First-principles data

When S5 Se1 Sn3 in P3m1 is calculated with PBE+D3(BJ), the effective mass of electrons is 0.37 m0. We ran DFT (PBEsol) on ordered Zn2Ge0.5Si0.5O4 in I-4 and found that its E_form is -1.80 eV/atom. We ran MACE-MPA-0 (machine-learned potential) on CuAlCr2Te6 in R3 (remark: without LO-TO splitting) and found that its highest phonon wavenumber at q = 0 (without LO–TO splitting) is 203 1/cm. We ran DFT (PBE) on Al4 Co1 Ni2 Ru1 in R-3m ((0001) biaxial strain, ε = -1.6%) and found that its D(E) averaged from about 0.2 eV below to about 0.2 eV above E_F is 0.482 states/eV per atom, its spin polarisation in the vicinity of the Fermi level is 9.81 %, its maximum local spin moment is 0.698 Bohr magnetons, its strain energy per atom is 7.732 meV per atom and its average of the two in-plane principal stresses (tension taken as positive) is -6.221 GPa. When Co1 Ir2 in P-3m1 ((0001) biaxial strain, ε = +3%) is calculated with DFT (PBE), the D(E) averaged from about 0.2 eV below to about 0.2 eV above E_F is 1.220 states/eV per atom, the mean Fermi velocity ⟨v_F⟩ is 4.129 10⁵ m/s, the spin polarisation in the vicinity of the Fermi level is -20.98 %, the maximum local spin moment is 1.579 Bohr magnetons, the strain energy per atom is 46.30 meV per atom and the average of the two in-plane principal stresses (tension taken as positive) is 17.22 GPa. When Ag1 Ti3 in Pm-3m is calculated with DFT (PBE), the E_form is 0.09 eV/atom. When O5 W1 Zr1 in I4mm is calculated with PET-MAD-S 1.6 (machine-learned potential), the volume is 19.4 A^3/atom. We ran DFT (PBE) on I2 Li4 Pb1 Se2 in P4/mmm and found that its volume is 28.3 A^3/atom. When HfW2TiO8 in Cmm2 (+1.5% biaxial strain in the (001) plane) is calculated with DFT-LDA, the D(E) averaged from about 0.4 eV below to about 0.4 eV above E_F is 0.423 states/eV per atom. We ran LAK on ceria (CeO2) in Fm-3m (+1% biaxial strain in the (111) plane) and found that its strain energy per atom is 1.397 meV per atom and its average of the two in-plane principal stresses (tension taken as positive) is 1.960 GPa. We ran vdW-DF-cx on LaGaSc2O6 in R3 (remark: doubtful) and found that its effective mass of electrons is 2.95 m0. We ran DFT (PBEsol) on silver iron oxide in C2/m (keeping the NaFeO2 lattice) and found that its ⟨d_NN⟩ is 2.074 Å and its average distance from the Ag site to its 6 nearest neighbors is 2.417 Å. When Sc2Ag5Al in R-3m (-1% uniaxial strain along [11-20]) is calculated with DFT (PBE), the theoretical bandgap is 0.00 eV. We ran DFT (PBE) on SmNi2Si3 in P6/mmm and found that its D(E) averaged from about 0.2 eV below to about 0.2 eV above E_F is 1.591 states/eV per atom, its spin polarisation in the vicinity of the Fermi level is 78.10 % and its maximum local spin moment is 5.475 Bohr magnetons. When CdZnTe2 in R3m is calculated with MACE-MPA-0 (machine-learned potential), the volume is 33.2 A^3/atom. We ran DFT (PBE) on β-tridymite silicon(IV) oxide ((11-20) biaxial strain, ε = -3%) and found that its out-of-plane strain normal to (11-20) is 3.131 %.